Computed values

optB86b-vdW gives a 6-layer stack of MoSe2 in AbA BcB AbA BcB AbA BcB stacking (sites lettered from the bottom, anions in capitals) (remark: not checked against measurements) a valence band maximum relative to the vacuum above of -5.204 eV and a conduction band minimum relative to the vacuum above of -4.289 eV. HSE06 on r²SCAN+rVV10 geometries predicts that a two-dimensional GeS monolayer with the SnS-type lattice (under +2% biaxial strain, relaxed from a polar initial structure) (remark: not checked against measurements) has a valence band maximum relative to the vacuum above (at Γ) of -5.603 eV and a conduction band minimum relative to the vacuum above (at 0.77 of the way from Γ to Y) of -3.076 eV. rev-vdW-DF2 with spin-orbit coupling gives a parallel bilayer of PtSe2 on HfS2 in AbC AbC stacking (sites lettered from the bottom, anions in capitals, strained to a common lattice) (remark: not checked against measurements) a valence band maximum relative to the vacuum above (at Γ) of -5.572 eV, a share of the valence band maximum on layer 1 from the bottom of 0.00 %, a share of the valence band maximum on layer 2 from the bottom of 100 %, a conduction band minimum relative to the vacuum above (at M) of -5.332 eV, a share of the conduction band minimum on layer 1 from the bottom of 99 % and a share of the conduction band minimum on layer 2 from the bottom of 1 %. r²SCAN+rVV10 predicts that a stack of MoSe2, WSe2 and MoSe2 (bottom to top) in AbA BaB AbA stacking (sites lettered from the bottom, anions in capitals, strained to a common lattice) (remark: not checked against measurements) has a valence band maximum relative to the vacuum above (at Γ) of -5.201 eV, a share of the valence band maximum on layer 1 from the bottom of 18 %, a share of the valence band maximum on layer 2 from the bottom of 65 %, a share of the valence band maximum on layer 3 from the bottom of 18 %, a conduction band minimum relative to the vacuum above (at K) of -4.001 eV and a share of the conduction band minimum on layer 1 from the bottom of 50 %. r²SCAN+rVV10 predicts that a parallel heterobilayer of SnSe<sub>2</sub> on GaSe with AbbA CaB stacking (stacking listed bottom to top, anions in uppercase, layers strained to a common in-plane lattice constant) (remark: not checked against measurements) has a valence band maximum relative to the vacuum above (at 0.21 of the way from Γ to K) of -5.922 eV, a share of the valence band maximum on layer 1 from the bottom of 88 %, a share of the valence band maximum on layer 2 from the bottom of 12 %, a conduction band minimum relative to the vacuum above (at M) of -5.222 eV, a share of the conduction band minimum on layer 1 from the bottom of 1 % and a share of the conduction band minimum on layer 2 from the bottom of 99 %. LDA gives 3L WS<sub>2</sub>/MoS<sub>2</sub>/WS<sub>2</sub> (AbA BcB AbA, bottom → top) (stacking listed bottom to top, anions in uppercase, layers strained to a common in-plane lattice constant) (remark: not checked against measurements) a valence band maximum relative to the vacuum above of -5.356 eV and a conduction band minimum relative to the vacuum above of -4.306 eV. r²SCAN+rVV10 predicts that the AbC/AcB structure of antiparallel (AP) bilayer PtS<sub>2</sub> (anion sites in capitals, lowest plane first, at a biaxial strain of -2%) (remark: not checked against measurements) has a valence band maximum relative to the vacuum above (at 0.26 of the way from Γ to K) of -6.139 eV, a share of the valence band maximum on layer 1 from the bottom of 55 %, a share of the valence band maximum on layer 2 from the bottom of 45 %, a conduction band minimum relative to the vacuum above (at 0.71 of the way from Γ to K) of -4.714 eV, a share of the conduction band minimum on layer 1 from the bottom of 26 % and a share of the conduction band minimum on layer 2 from the bottom of 74 %. rev-vdW-DF2 with spin-orbit coupling predicts that monolayer BN on a polar monolayer of α-In2Se3-type In2Te3 (√3×√3 on 1×1 cells, rotated by 30°, the polar layer strained to fit, the polar layer's dipole away from BN, which lies on its sixfold side) (remark: not checked against measurements) has a valence band maximum relative to the vacuum above (at Γ in the supercell's folded zone) of -5.240 eV, a share of the valence band maximum on layer 1 from the bottom of 99 %, a share of the valence band maximum on layer 2 from the bottom of 1 %, a conduction band minimum relative to the vacuum above (at Γ in the supercell's folded zone) of -4.726 eV, a share of the conduction band minimum on layer 1 from the bottom of 99 % and a share of the conduction band minimum on layer 2 from the bottom of 1 %. HSE06 on r²SCAN+rVV10 geometries gives an antiparallel bilayer of CdI2-type ZnCl2 on H-MoTe2 in AbA CbA stacking (stacking listed bottom to top, anions in uppercase, layers strained to a common in-plane lattice constant) (remark: not checked against measurements) a valence band maximum relative to the vacuum above (at K) of -5.065 eV, a share of the valence band maximum on layer 1 from the bottom of 100 %, a share of the valence band maximum on layer 2 from the bottom of 0.00 %, a conduction band minimum relative to the vacuum above (at K) of -3.538 eV, a share of the conduction band minimum on layer 1 from the bottom of 100 % and a share of the conduction band minimum on layer 2 from the bottom of 0.00 %. HSE06 on r²SCAN+rVV10 geometries predicts that a 5-layer stack of WSe2 in AbA BaB AcA CaC AcA stacking (sites lettered from the bottom, anions in capitals) (remark: not checked against measurements) has a valence band maximum relative to the vacuum above (at Γ) of -5.255 eV, a share of the valence band maximum on layer 1 from the bottom of 3 %, a share of the valence band maximum on layer 2 from the bottom of 18 %, a share of the valence band maximum on layer 3 from the bottom of 39 %, a share of the valence band maximum on layer 4 from the bottom of 32 % and a share of the valence band maximum on layer 5 from the bottom of 7 %. rev-vdW-DF2 with spin-orbit coupling gives an antiparallel bilayer of GaS on H-MoTe2 in AbA CbbC stacking (stacking listed bottom to top, anions in uppercase, layers strained to a common in-plane lattice constant) (remark: not checked against measurements) a valence band maximum relative to the vacuum above (at K) of -5.000 eV, a share of the valence band maximum on layer 1 from the bottom of 100 %, a share of the valence band maximum on layer 2 from the bottom of 0.00 %, a conduction band minimum relative to the vacuum above (at K) of -4.086 eV, a share of the conduction band minimum on layer 1 from the bottom of 100 % and a share of the conduction band minimum on layer 2 from the bottom of 0.00 %. LDA gives an antiparallel bilayer of ZrSe2 in AbC AcB stacking (under a vertical pressure of 2 GPa, sites lettered from the bottom, anions in capitals) (remark: not checked against measurements; rough, as the gap is nearly or fully closed) a valence band maximum relative to the vacuum above of -5.545 eV and a conduction band minimum relative to the vacuum above of -5.401 eV. optB86b-vdW gives 4L MoS<sub>2</sub> with the stacking sequence AbA-CaC-AcA-CaC (sites labeled bottom to top, uppercase for anions and lowercase for cations) (remark: not checked against measurements) a valence band maximum relative to the vacuum above of -5.531 eV and a conduction band minimum relative to the vacuum above of -4.517 eV. LDA gives a 4-layer-thick WS<sub>2</sub> sheet with the atomic-plane sequence AbA BaB AcA CaC (sites labeled bottom to top, uppercase for anions and lowercase for cations) (remark: not checked against measurements) a valence band maximum relative to the vacuum above of -5.344 eV and a conduction band minimum relative to the vacuum above of -4.362 eV. rev-vdW-DF2 predicts that a 3-layer stack of BN in Ab Bc Ab stacking (sites labeled bottom to top, uppercase for anions and lowercase for cations) (remark: not checked against measurements) has a valence band maximum relative to the vacuum above of -6.030 eV and a conduction band minimum relative to the vacuum above of -1.685 eV. rev-vdW-DF2 predicts that 2L In<sub>2</sub>S<sub>3</sub> (α-In<sub>2</sub>Se<sub>3</sub> type, fourfold sides outward, AbBcA BaCcB) (sites labeled bottom to top, uppercase for anions and lowercase for cations) (remark: not checked against measurements; a layer's own planes slip at some shifts, so it may keep its form only by symmetry) has a valence band maximum relative to the vacuum above of -5.638 eV and a conduction band minimum relative to the vacuum above of -4.747 eV.